With r²SCAN, we obtain for Y at the symmetric Σ17 [001] tilt grain boundary with (530) boundary plane in bcc Mo (one segregated atom for every 0.87 nm² of boundary) (remark: this method missed its lab check) a segregation energy at the most stable site, relative to a substitutional site in bulk Mo (negative = favorable segregation) of -1.41 eV.